DFT-r2SCAN predicts that TiVCo2Sb2 (P-4m2) has a N(E) within ~0.2 eV of EF of 0.419 states/eV per atom, a spin polarisation near the Fermi level of 98.74 % and a maximum site-projected spin moment of 1.610 Bohr magnetons.

r2SCAN+SOC gives BaCuZnGa (R3m) a N(E) within ~0.2 eV of EF of 0.576 states/eV per atom and a Fermi-surface average of vF of 4.602 10⁵ m/s.

r2SCAN+SOC gives ZrPtAl (P6_3/mmc) a N(E) within ~0.2 eV of EF of 0.612 states/eV per atom.

HISS gives Hf2RuN3 (Immm) a N(E) within ~0.2 eV of EF of 0.180 states/eV per atom.

DFT-HSE06 predicts that Ba2Cu (I4/mmm) has a N(E) within ~0.2 eV of EF of 0.834 states/eV per atom and a Fermi-surface average of vF of 4.401 10⁵ m/s.

DFT-PBEsol predicts that YCoC2 (Amm2) has a N(E) within ~0.2 eV of EF of 0.398 states/eV per atom, a Fermi-surface average of vF of 2.337 10⁵ m/s, an isotropically averaged Drude plasma energy of 2.266 eV and a (ρλ)_avg over directions of 24.79 10⁻¹⁶ Ω m².

DFT-r2SCAN predicts that TaNbN (P4/nmm) has a N(E) within ~0.2 eV of EF of 0.527 states/eV per atom, an isotropic shear modulus μ (Hill approximation) of 114.6 GPa, an aggregate Young's modulus Y (VRH) of 301.0 GPa, a single-crystal elastic constant C11 of 455.4 GPa, a single-crystal elastic constant C12 of 175.3 GPa and a single-crystal elastic constant C13 of 189.4 GPa.

BLYP predicts that Mo2RhCo (Pmmm) has a N(E) within ~0.2 eV of EF of 0.651 states/eV per atom and a Fermi-surface average of vF of 4.705 10⁵ m/s.

HISS gives VPd3 (Pm-3m) (+2.25% uniaxial strain along [111], other dimensions held) (remark: not the ground state) a N(E) within ~0.2 eV of EF of 0.446 states/eV per atom, a spin polarisation near the Fermi level of -56.25 % and a maximum site-projected spin moment of 2.604 Bohr magnetons.

DFT (LDA) predicts that Mo3Cr (Pm-3n) has a N(E) within ~0.2 eV of EF of 0.655 states/eV per atom.

r2SCAN+SOC gives Pb4SSeTe2 (P3m1) (on the lattice of Hg4SSeTe2) a N(E) within ~0.2 eV of EF of 0.247 states/eV per atom.

MS-B86bl predicts that Sr2CaCu (P4mm) (on the lattice of Sr2CaAu) (remark: doubtful) has a N(E) within ~0.2 eV of EF of 0.987 states/eV per atom and a Fermi-surface average of vF of 3.152 10⁵ m/s.

rMS-RPBEl predicts that ZrV2S3Se3 (P3m1) has a N(E) within ~0.2 eV of EF of 0.365 states/eV per atom, a spin polarisation near the Fermi level of 79.09 % and a maximum site-projected spin moment of 1.344 Bohr magnetons.

TM gives Y2Ag2Ga (Cmmm) (on the lattice of Y2Cu2Ga) a N(E) within ~0.2 eV of EF of 0.627 states/eV per atom.

DFT-PBEsol predicts that NiGe (P4/nmm) has a N(E) within ~0.2 eV of EF of 0.331 states/eV per atom and a Fermi-surface average of vF of 5.758 10⁵ m/s.

r2SCAN+SOC predicts that Ni3In2Se2 shandite (at 16 GPa) has a N(E) within ~0.2 eV of EF of 0.445 states/eV per atom.